Calculated properties

Cd(BH4)2 (P-4n2) was studied in r2SCAN, where its total magnetic moment per atom equals 0.00 Bohr magnetons per atom.
Within anisotropic Eliashberg theory in PBEsol, Tl<sub>2</sub>Ba (Imma, #74) is found to have a superconducting critical temperature T<sub>c</sub> (anisotropic Migdal–Eliashberg) of 0.0 K.